DFT results

r²SCAN predicts that AlGaZn (F4̄3m, no. 216) has a ρ_calc of 5.118 g/cm3, an avg. NN distance rNN of 2.575 Å, a unit-cell edge length a of 5.947 Å and a mean distance between the zinc site and the 8 closest atoms of 2.575 Å.
r²SCAN gives CuTi₃N₂ (P6₃/mmc, no. 194) a ρ_calc of 5.688 g/cm3, an avg. NN distance rNN of 2.172 Å, a unit-cell edge length a of 2.998 Å, a c of 17.64 Å and a mean distance between the copper site and the 12 closest atoms of 2.842 Å.
r²SCAN predicts that Ca2Ni3 (P-3m1) has a ρ_calc of 3.833 g/cm3, an avg. NN distance rNN of 2.460 Å, a unit-cell edge length a of 3.992 Å, a c of 8.045 Å and an average distance from the Ca site to the atoms in its nearest-neighbour shell of 2.646 Å.
rVV10 gives TeOH₂ (Pca2₁, no. 29) a ρ_calc of 4.498 g/cm3, an avg. NN distance rNN of 1.787 Å, a unit-cell edge length a of 4.908 Å, a lattice constant b of 6.656 Å, a c of 6.583 Å and an average distance from the H site to the atoms in its nearest-neighbour shell of 1.744 Å.
r²SCAN predicts that RuTiTe (F4̄3m, no. 216) has a ρ_calc of 8.069 g/cm3, an avg. NN distance rNN of 2.644 Å, a unit-cell edge length a of 6.106 Å and a mean distance between the titanium site and the 4 closest atoms of 2.644 Å.
HSE predicts that Cs₅F₄I (C2/m, no. 12) has a ρ_calc of 4.066 g/cm3, an avg. NN distance rNN of 3.038 Å, a unit-cell edge length a of 14.24 Å, a lattice constant b of 4.402 Å, a c of 12.47 Å and a β angle of the conventional unit cell of 115.0 °.
r²SCAN predicts that AlPt₂ (Cmc2₁, no. 36) has a ρ_calc of 15.22 g/cm3, an avg. NN distance rNN of 2.554 Å, a unit-cell edge length a of 2.808 Å, a lattice constant b of 9.363 Å, a c of 6.927 Å and an average distance from the Pt site to the atoms in its nearest-neighbour shell of 2.776 Å.
r²SCAN predicts that ordered Ga₀.₅Al₀.₅As (Pmm2, no. 25) has a ρ_calc of 4.485 g/cm3, an avg. NN distance rNN of 2.454 Å, a unit-cell edge length a of 4.014 Å, a lattice constant b of 12.04 Å, a c of 5.665 Å and a mean distance between the arsenic site and the 4 closest atoms of 2.456 Å.